HSE06 + transition-state theory with a kT/h prefactor run on O vacancy near the SiO2/4H-SiC(11-20) interface, 0.0 Å into the amorphous SiO2 from interface 1, total charge 0, reaction: Si-Si + H2 → Si-H + H-Si (remark: one path at one site in one model; may include a change elsewhere in the stack; not checked against measurements) finished: log10 of the backward rate constant in s⁻¹, including ZPE correction, at 125 °C = -9.2, log10 of the backward rate constant in s⁻¹, including ZPE correction, at 400 °C = 0.1
HSE06 + transition-state theory with a kT/h prefactor run on unsaturated Ga bond with As_2O back-bonds near the interface of Al2O3 on cation-terminated In0.5Ga0.5As(001), 0.5 Å into the In0.5Ga0.5As from interface 2, the lower cation-terminated (001) face of In0.5Ga0.5As against Al2O3, total charge 0, reaction: Ga• + H2O → Ga-OH + H (remark: one path at one site in one model; the released atom ends up bonded, not free; the products have a lower arrangement; not checked against measurements) finished: log10 of the backward rate constant in s⁻¹, including ZPE correction, at 125 °C = 9.8, log10 of the backward rate constant in s⁻¹, including ZPE correction, at 400 °C = 11.3